Simulation summary

At the r2SCAN meta-GGA level, CsRe2O6 [Cmmm] shows a theoretical density of 7.35 g/cm^3, an energy relative to the most stable decomposition products of 200 meV per atom, a cohesive energy of the solid of 5.36 eV atom⁻¹ and a density of states at the Fermi level of 0.24 per eV per atom.
At the r2SCAN meta-GGA level, Zr4Si5Se [Cmcm] shows a theoretical density of 5.49 g/cm^3, a cohesive energy of the solid of 5.80 eV atom⁻¹ and a density of states at the Fermi level of 0.282 per eV per atom.